Q: What does HSE06 give for Rh substituting for Pt in orthorhombic PtSi in Pnma (12.5% Rh)?
A: The density of states N(E) averaged over approximately EF ± 0.4 eV is 0.180 states/eV per atom.

Q: What does GGA-PBEsol give for a neutral Cr-on-Al antisite in ZnCrAlS4 in Imma (28-atom cell, from the pure elements)?
A: The ΔEf is 1.1 eV.

Task: estimate the EAM (force field) result for the (110) surface of Fe4Co3PtNi2 in P4mm (4.0 Å film).
Answer: surface energy 1.9 J/m2

Task: estimate the r²SCAN result for a neutral vacancy on the Ba sublattice (V_Ba) in HfBa6O8 in Fm-3m (30-atom cell).
Answer: total spin moment per cell 2 μB and largest atomic spin magnetic moment 0.314 μB

Q: What does HSEsol give for an ordered Ba0.5Ca0.5O(010) slab in Pnma (7.3 Å film)?
A: The electron affinity is 1.0 eV.

Task: estimate the HSE03+SOC result for a ZnPdBaSb2(110) slab in P4/nmm (7.1 Å film).
Answer: work function Φ 3.9 eV

Task: estimate the N12 result for a NbGaSr2O6(100) slab in I4/m (5.5 Å film).
Answer: ionization potential 4.8 eV

Task: estimate the HSE06+D3(BJ) result for a nanosheet of V2PtS6 in C2/m (1 layer).
Answer: calculated bandgap 0.0 eV